Simulation summary

Q: What does LDA give for FeTaSe4 (P-6m2)?
A: The density of states within about 0.2 eV of the Fermi level is 0.712 states/eV per atom, the spin polarisation near the Fermi level is -17.06 % and the largest spin moment on one atom is 1.505 μB.